DFT results

## amorphous InGaZnO4 of low density (5.53 g/cm³), O atom (bonded to 1 In and 3 Zn; 2.79 Å from the defect) at an O vacancy holding one H (charge +1; as H on metal; the missing O was bonded to 3 Ga and 1 Zn; nearest metals Ga at 2.1 Å, Zn at 2.2 Å, Ga at 2.4 Å, Ga at 2.5 Å and Ga at 3.1 Å)
LAK on r²SCAN geometries results
remark: such values missed their lab check; a learned potential made the glass; the structure isn't a minimum in HSE06
nuclear quadrupole coupling constant C_Q of ¹⁷O: -1.92 MHz